Computed values

3C-SiC (F4̄3m)
functional: HSE03
theoretical smallest direct gap: 5.507 eV
measured: smallest direct gap 6.0 eV (cubic, 300 K)

TiC (P63/mmc)
functional: WC
density of states within about 0.2 eV of the Fermi level: 0.122 states/eV per atom

In₃AlO₆ (R3), (0001) in-plane biaxial strain of -0.8%
functional: PBE
strain normal to the (0001) plane: 0.698 %

HfNbV2O8 (C2/m)
functional: RPBE
remark: doubtful
density of states within about 0.4 eV of the Fermi level: 0.490 states/eV per atom
spin polarisation near the Fermi level: 99.21 %

Fe₇Ni (Im3̄m), ε = +3% along [110], all other strain components zero
functional: PBE
mean distance to the nearest neighbour: 2.467 Å
shortest distance from Fe to its first shell of neighbours: 2.467 Å
longest distance from Fe to its first shell of neighbours: 2.516 Å

SrCu₂Ge₂ (I4/mmm)
functional: PBE
density of states within about 0.2 eV of the Fermi level: 0.323 states/eV per atom

InSb-I, -2% [001] uniaxial strain
functional: PBE
energy relative to the unstrained cell: 1.726 meV/atom
uniaxial stress, positive in tension: -0.675 GPa

HfZr₂NbO₈ (P4̄m2)
functional: PET-OMat-S (machine-learned potential)
remark: without LO-TO splitting
highest zone-center phonon frequency: 673 cm-1